DFT results

* IrOSc3(130) slab (Cmcm, #63), Ir-terminated, with Sc beneath: DFT-r2SCAN tensile surface stress averaged over directions 2.0 N/m
* BrMgSbSr (R-3m, #166): r2SCAN+rVV10 volume 31.7 Å³/atom
* alpha-quartz O2Si, Ga–Na complex (Ga_Si–Na_i): DFT-HSE06 binding energy (positive if they attract) (Ga_Si(0) + Na_i(+1) → Ga_Si–Na_i(+1)) 0.37 eV, binding energy (positive if they attract) (Ga_Si(-1) + Na_i(+1) → Ga_Si–Na_i(0)) 1.24 eV
* 1T-SnSe2 (P-3m1), Sb on Sn's site: r2SCAN+rVV10 with HSE06 band edges zero phonon line (hole capture at charge 0) 0.76 eV, relaxation energy (hole capture at charge 0) 0.21 eV, mean phonon energy (hole capture at charge 0) 19 meV, lower bound on the Huang Rhys factor (hole capture at charge 0) 11.0, classical barrier to nonradiative capture (hole capture at charge 0) 0.36 eV, emission peak if radiative (hole capture at charge 0) 0.55 eV
* Ir3Si7(110) slab (Im-3m, #229), terminated by a half-occupied layer of Si, with IrSi beneath: DFT-r2SCAN outer atoms move out from slab middle (Si) -0.18 Å
* tetragonal DyNbO4, Cl dopant on an O site (Cl_O): r2SCAN with HSE06 band edges emission width at 300 K (hole capture at charge 0) 0.63 eV
* monoclinic O2Zr (P21/c, #14), migration of the N_O–V_O pair, q=+1: DFT-HSE06 migration barrier (within the (1 0 0) plane) 2.17 eV, top of the highest hop in which the guest moves 2.17 eV
* θ-Al2O3, Si–vacancy complex (Si_Al–V_Al): DFT-HSE06 (remark: v_Al(-3) may not be converged) binding energy (positive if they attract) (Fermi level at mid-gap) 1.48 eV, binding energy (positive if they attract) (Fermi level at the conduction band's bottom) 0.72 eV
* Al3.5Co0.5C3 (R-3m, #166), configurationally random alloy: DFT-r2SCAN volume 11.3 Å³/atom
* diamond-cubic Ge (Fd-3m, #227), migration of the P interstitial, q=+1: DFT-HSE06 migration barrier (in all three dimensions) 0.38 eV
* La2Pt3Ge (Pmm2), (001) surface, ending in Pt over Ge and, on the other side, ending in La over Pt: DFT-r2SCAN mean surface energy 1.36 J/m², mean tensile surface stress averaged over directions 0.1 N/m
* AlGeO3 (P-31m, #162), C dopant on an O site (C_O): r2SCAN with HSE06 band edges unpaired electrons (charge +4) 0.00, unpaired electrons (charge +2) 0.00, unpaired electrons (charge +1) 1, unpaired electrons (charge 0) 2, unpaired electrons (charge -1) 1, unpaired electrons (charge -2) 0.00